Computed values

* CuAu-ordered Ga$_{0.5}$Al$_{0.5}$As, Fe replacing Al (Fe$_{Al}$), an ordered alloy: DFT-HSE06 nearest-neighbour Fe–As distance, charge state 0 2.44 Å, off-centre displacement of the Fe atom at charge 0 0.01 Å, nearest-neighbour Fe–As distance, charge state -1 2.46 Å, off-centre displacement of the Fe atom at charge -1 0.01 Å